Computed values

Calculations on monoclinic Cd₂CsTe₄Y (space group C2/m) with r2SCAN+rVV10 yield an E_f of -1.06 eV atom⁻¹.
With r2SCAN+U, we obtain for orthorhombic Ba₂Mn₃O₁₀Pb₂ (space group Cmce) an E_f of -2.10 eV atom⁻¹.